According to r²SCAN, NiPdPt₂ in P4/mmm has a Ni 3d partial density of states at the Fermi level per eV per Ni atom of 0.74, a Pd 4d partial density of states at the Fermi level per eV per Pd atom of 0.59 and a Pt 5d partial density of states at the Fermi level per eV per Pt atom of 0.57. At the r²SCAN+rVV10 level, La₂PdTe in Cmcm shows a La 5d partial density of states at the Fermi level per eV per La atom of 0.95, a La 4f partial density of states at the Fermi level per eV per La atom of 0.096, a Pd 4d partial density of states at the Fermi level per eV per Pd atom of 0.12, a Te 5s partial density of states at the Fermi level per eV per Te atom of 0.004 and a Te 5p partial density of states at the Fermi level per eV per Te atom of 0.064. At the r²SCAN level, NbNiP₂ in P6₃/mmc shows a Nb 4d partial density of states at the Fermi level per eV per Nb atom of 0.62, a Ni 3d partial density of states at the Fermi level per eV per Ni atom of 0.42 and a P 3p partial density of states at the Fermi level per eV per P atom of 0.21. At the r²SCAN level, Ca₂LaIr₉ in R-3m shows a Ca 3d partial density of states at the Fermi level per eV per Ca atom of 0.15, a La 5d partial density of states at the Fermi level per eV per La atom of 0.31, a La 4f partial density of states at the Fermi level per eV per La atom of 0.081 and an Ir 5d partial density of states at the Fermi level per eV per Ir atom of 1.09. According to r²SCAN, HfTi₂As₂ in P4/mbm has a Hf 5d partial density of states at the Fermi level per eV per Hf atom of 0.62, a Ti 3d partial density of states at the Fermi level per eV per Ti atom of 0.65, an As 4s partial density of states at the Fermi level per eV per As atom of 0.008 and an As 4p partial density of states at the Fermi level per eV per As atom of 0.071. According to r²SCAN, RbHgZnF₆ in C2/m has a Hg 5d partial density of states at the Fermi level per eV per Hg atom of 0.55, a Zn 3d partial density of states at the Fermi level per eV per Zn atom of 0.26 and a F 2p partial density of states at the Fermi level per eV per F atom of 0.26. According to r²SCAN, Sc₄MnRh₅ in P4/mmm has a Sc 3d partial density of states at the Fermi level per eV per Sc atom of 0.19, a Mn 3d partial density of states at the Fermi level per eV per Mn atom of 0.15 and a Rh 4d partial density of states at the Fermi level per eV per Rh atom of 0.14. At the r²SCAN level, Mg5Zn3 in C2/m shows a Zn 3d partial density of states at the Fermi level per eV per Zn atom of 0.005. According to r²SCAN, MnFe₇ in Im-3m has a Mn 3d partial density of states at the Fermi level per eV per Mn atom of 0.58 and a Fe 3d partial density of states at the Fermi level per eV per Fe atom of 0.51. According to r²SCAN, Mg₅RhAg₄ in P4/mmm has a Rh 4d partial density of states at the Fermi level per eV per Rh atom of 0.37 and an Ag 4d partial density of states at the Fermi level per eV per Ag atom of 0.030. At the r²SCAN level, Ca₂Ni₃ZnSi₄ in P-4m2 shows a Ca 3d partial density of states at the Fermi level per eV per Ca atom of 0.34, a Ni 3d partial density of states at the Fermi level per eV per Ni atom of 0.47, a Zn 3d partial density of states at the Fermi level per eV per Zn atom of 0.022 and a Si 3p partial density of states at the Fermi level per eV per Si atom of 0.42. At the r²SCAN level, TiIrPdAl in I-4m2 shows a Ti 3d partial density of states at the Fermi level per eV per Ti atom of 0.51, an Ir 5d partial density of states at the Fermi level per eV per Ir atom of 0.18, a Pd 4d partial density of states at the Fermi level per eV per Pd atom of 0.22 and an Al 3p partial density of states at the Fermi level per eV per Al atom of 0.14.